First-principles data

We ran r²SCAN on Cs4CuCl5 (Pm) and found that its calculated E_g^dir is 2.61 eV. We ran r²SCAN on Th2N2H (P-3m1) and found that its E_f is -1.38 eV/atom. We ran r²SCAN on CuPS (Pna21) and found that its average volume per atom is 17.1 Å3/atom. When Cd4Te3Se(210) surface (Pmn21) is calculated with r²SCAN, the specific surface energy is 0.25 J/m2. We ran HSE06 on LiSnP (P63mc) and found that its calculated band gap is 0.53 eV. When YMnGe (P-62m) is calculated with r²SCAN, the maximum on-site magnetic moment is 3.86 μ_B, the volume magnetization μ_0M is 0.00 T, the magnitude of the spin polarization at the Fermi level is 0.00 % and the E(lowest non-FM order) − E(FM) is -7 meV per magnetic atom. We ran HSE06 on TiV4MoO9 (P321) and found that its calculated band gap is 1.19 eV. When MnAg3Au2(310) surface (C2/m) is calculated with r²SCAN, the work function is 4.55 eV. We ran r²SCAN on Al2AsP (P-4m2) and found that its total magnetic moment per atom is 0.00 μB/atom. When CdZn3Sn4N8 (P-4m2) is calculated with the study of doping limits (r²SCAN+rVV10, against HSE06's band edges), the E_F − E_V at the p-type doping limit is 1.43 eV and the n-type doping limit below the CBM is -1.61 eV. When PbTiO4 (Pca21) is calculated with r²SCAN+rVV10, the E_f is -2.20 eV/atom. When the (11-20) surface of NdMo6S8 (R-3) is calculated with r²SCAN (remark: on (11−20), next to Mo and S), the ΔE‡_diss(H2*, r²SCAN) is 0.76 eV, the energy barrier for dissociating gaseous H2 on the surface (r²SCAN) is 0.41 eV, the r2SCAN dissociative adsorption energy of H2 (adjacent fragments) is 0.38 eV and the r²SCAN transition state energy for dissociative chemisorption of H2 is 0.41 eV.